{"formula": "gaseous PdMe2(PMe3)⁻", "case": "doublet, anion of: dimethyl(trimethylphosphine)palladium", "xc": "ωB97X-D3(BJ)", "shortest centre–ligand Pd–C bond distance [Å]": 2.128, "longest center-to-ligand Pd–C distance [Å]": 2.164, "distance between Pd and P [Å]": 2.213, "angle between two Pd–C bonds [°]": 93, "smallest C–Pd–P bond angle [°]": 91, "largest ∠C–Pd–P [°]": 176}